First-principles data

[GGA-PBEsol] ordered SnSi1.5Ge0.5C2 [P3m1, no. 156]: min. optical phonon freq. at Γ (imag. as negative) = 67.93 cm⁻¹